[r2SCAN+rVV10] bare Mo(110), reaction MoO2(acac)2 → C10H13MoO6* + H* (by C-H scission; MoO2(acac)2 = bis(acetylacetonato)dioxomolybdenum) at a full inhibitor layer of acetic acid (bound by AcOH → C2H3O* + O* + ½ H2; 3.9 per nm²), less one molecule per cell,, 1.54 nm² cell: Bader charge of the reacting Mo atom at the transition state = 0.73 e, Bader charge of the reacting C atom at the transition state = -0.07 e, Bader charge of the reacting H atom at the transition state = -0.22 e